At the r2SCAN+rVV10 level, a surface N atom (bonded to 3 Al, and to B of the adsorbate; level with the adsorbate-free surface's top heavy atom) beside reacted BCl3 (split into BCl2 (on Al and N) and Cl (on Al)) on bare (10-10) face of AlN (θ = 1.08 nm⁻²) (remark: other products may be lower) shows a shortest bond length N-Al of 1.92 Å, a longest bond length N-Al of 1.96 Å and a bond length N-B (to the adsorbate) of 1.38 Å.